With r2SCAN+rVV10, we obtain for Rh6/Cu(100) (most stable isomer lying flat on the surface) a minimum Rh–Rh distance within the cluster of 2.46 Å, a nearest-neighbour distance to surface Cu of 2.51 Å, a qB(cluster) of -0.95 e, a ms of the cluster (Hirshfeld, net) of 3.6 μ_B and an E_adh (vs. isolated cluster at its as-adsorbed geometry, positive if bound) of 15.02 eV.
With r2SCAN meta-GGA, we obtain for an O atom (bonded to 1 In, 1 Ga and 2 Zn; to 1 In and 2 Zn without the defect; 2.93 Å from the defect) at interstitial H (charge -1; as H on metal; nearest metals Zn at 1.6 Å, Zn at 1.7 Å, Zn at 2.9 Å, Ga at 3.2 Å and In at 3.5 Å) in a-In–Ga–Zn–O with cation ratio In:Ga:Zn = 1:1:4 (remark: such values missed their lab check; a learned potential made the glass; usually not the lowest form at this charge; includes a lasting rearrangement of the glass) an electric quadrupole coupling constant C_Q of the O-17 nucleus of 2.78 MHz and a η (EFG) of 0.85.